* Ti$_3$VO$_6$ (R3): r2SCAN meta-GGA formation energy -3.11 eV per atom
* MgZrAg (P4/nmm): DFT-LDA (remark: doubtful: it includes the strain energy of another functional's geometry) formation energy -0.15 eV per atom
* Cr4Fe8AlGa3 (P-43m): optPBE-vdW (remark: doubtful) formation energy -0.01 eV per atom
* elpasolite K$_2$LiAlH$_6$: HSE06 hybrid DFT formation energy -0.30 eV per atom
* ordered Cd$_{0.5}$Hg$_{0.5}$Sn$_{0.5}$Si$_{0.5}$P$_2$ (Ama2): r2SCAN meta-GGA formation energy -0.09 eV per atom
* Cu$_2$Ge (P4/nmm): DFT-LDA (remark: doubtful: it includes the strain energy of another functional's geometry) formation energy 0.04 eV per atom
* Nb$_4$CoRh$_3$ (Fmm2): mBEEF (remark: doubtful: it includes the strain energy of another functional's geometry) formation energy -0.33 eV per atom
* HfCrAl4 (Pmma): HSE06 hybrid DFT (remark: doubtful: it includes the strain energy of another functional's geometry) formation energy -0.06 eV per atom
* RbMgRhCl$_6$ (P312): DFT (PBEsol) formation energy -1.43 eV per atom
* WPt8 (I4/mmm): DFT (PBEsol) formation energy -0.21 eV per atom
* Si$_3$Ge$_2$Sn (I$\bar{4}$m2): DFT (PBEsol) formation energy 0.07 eV per atom
* HfAuN (R-3m): r2SCAN meta-GGA formation energy -1.23 eV per atom
* ordered Hg$_{0.25}$Mg$_{0.125}$Cd$_{0.625}$Te (Pm): HSE06 hybrid DFT (remark: doubtful: it includes the strain energy of another functional's geometry) formation energy -0.56 eV per atom
* TaCo2B4 (Immm): PET-OMat-S (machine-learned potential) formation energy -0.50 eV per atom
* Sr3Ni3Ga4 (R3m): r²SCAN+rVV10 (remark: doubtful: it includes the strain energy of another functional's geometry) formation energy -0.46 eV per atom
* La$_2$SnO$_5$ (Pbam): DFT (PBEsol) formation energy -2.83 eV per atom
* BaPbCl$_4$ (P4/mmm): DFT (PBEsol) formation energy -1.91 eV per atom
* Sr$_2$UCu$_2$S$_5$ (C2/m): HSE06 hybrid DFT (remark: doubtful: it includes the strain energy of another functional's geometry) formation energy -1.67 eV per atom
* Ba2SrAlO (P4/mmm): PBEsol+D3 formation energy -1.15 eV per atom
* Mn$_5$Te$_4$ (I4/m): DFT (PBEsol) formation energy -0.05 eV per atom
* Zn2InAl2 (I4/mmm): BEEF-vdW formation energy 0.08 eV per atom
* SrCaCr2O8 (C2/m): HSE06 hybrid DFT formation energy -2.17 eV per atom
* platinum ditelluride (P6$_3$mc), isolated sheet, 1 layer: HSE06+D3(BJ) (remark: doubtful: it includes the strain energy of another functional's geometry) formation energy -0.20 eV per atom
* K$_2$NaNbO$_4$ (I$\bar{4}$): HSE06 hybrid DFT (remark: doubtful: it includes the strain energy of another functional's geometry) formation energy -2.24 eV per atom
* L21 ZrCu$_2$In: r²SCAN+SOC formation energy -0.28 eV per atom
* PtPd$_5$Cu$_6$ (Cmmm): PET-OMat-S (machine-learned potential) formation energy -0.13 eV per atom
* ordered Hg$_{0.5}$Zn$_{0.5}$S$_{0.25}$Te$_{0.75}$ (Cm): r²SCAN-L (remark: doubtful: it includes the strain energy of another functional's geometry) formation energy -0.33 eV per atom
* BaLuAgS$_3$ (Cmcm): MS0 (remark: doubtful: it includes the strain energy of another functional's geometry) formation energy -1.73 eV per atom
* Sc2Pt4AlGe (Amm2): r2SCAN meta-GGA formation energy -1.15 eV per atom
* In$_5$AlAsP$_3$Sb$_2$ (Pm): DFT (PBEsol) formation energy -0.15 eV per atom
* Pd$_2$Au$_2$Al (I4/mmm): HSE06 hybrid DFT (remark: doubtful: it includes the strain energy of another functional's geometry) formation energy -0.60 eV per atom
* Hf6GaSb2 (P-62m): PET-MAD-S 1.6 (machine-learned potential) formation energy -0.54 eV per atom